Simulation summary

compound & symmetry & system & expt. & method & remark & result \\
\hline
ordered In₀.₅Ga₀.₅Se₀.₇₅Te₀.₂₅ & P3m1 & Pb dopant on an In site (site 1 of 2), site fraction 1/8 & - & PW91 & doubtful: the moment doesn't fit the electron count, so bands are partly filled on this k-mesh & theoretical energy separation between the highest filled and lowest empty states 0.000 eV \\
Hf2ZrS6 & R-3 & sheet, 1 layer & - & PBE+D3(BJ) & - & theoretical Eg 1.16 eV \\
boron nitride (BN) & F4̄3m & (110) surface plane, film thickness 5.1 Å & BN (cubic, F-43m): electron affinity = -0.3 eV & PBE & - & electron affinity (EA) 3.93 eV \\
titanium dioxide (TiO₂) & P4₂/nmc & - & TiO2 (phase not stated): band gap = 3.2 eV & PBE0 & - & theoretical Eg 4.71 eV \\
Sc₂Ge₂Se₃S₂ & P3̄m1 & - & - & HSE06 & doubtful: it includes the strain energy of another functional's geometry & mixing energy relative to Sc₂Ge₂Se₅ and Sc₂Ge₂S₅ in the P3̄m1 structure 18.46 meV/atom \\
MnPdGe & P6̄2m & - & - & PBEsol & - & E_f -0.30 eV/atom \\
Ca6SnGeO2 & Fm-3m & - & - & SevenNet-0 (machine-learned potential) & - & transverse elastic wave velocity in the polycrystal 3.034 km s⁻¹; θD^el 358.1 K \\
CSi₃(112̄0) surface & R3m & film thickness 8.2 Å & - & PBE & doubtful: it includes the strain energy of another functional's geometry & specific surface energy 0.82 J/m^2 \\
Y₂Bi₃SbO₈Br₂ & I4mm & - & - & r2SCAN & - & direction-averaged hole mass mh (harmonic mean) 1.149 m₀; mixing energy relative to YBi₂O₄Br and YSb₂O₄Br in the P4/mmm structure -9.392 meV/atom \\
CoNiSi₄(100) surface & C2/m & film thickness 12.4 Å & - & optB88-vdW & - & workfunction 4.98 eV \\
AuInTe₂ & R3m & Sb dopant on a Te site (next to 3 Au and 1 In), site fraction 1/14 & - & r2SCAN & doubtful & average DOS within approximately ±0.4 eV of the Fermi level 0.164 states/eV per atom \\
PtNiSi₂(110) surface & P4mm & film thickness 6.9 Å & - & PBEsol & - & specific surface energy 0.98 J/m^2 \\